Computed values

TiPt<sub>3</sub>Ag<sub>2</sub> in #65 / r2SCAN+SOC / mean atomic volume 16 Å³/atom
Pd<sub>5</sub>Pt<sub>4</sub> in #12 / PET-OMAD-S (machine-learned potential) / lowest zone-center optical phonon frequency (negative if imaginary) 66.79 cm⁻¹
ZrVS2 in Pmma / PBEsol / mean atomic volume 15 Å³/atom
alpha-magnesium sesquicarbide / HSE06 / mean atomic volume 13 Å³/atom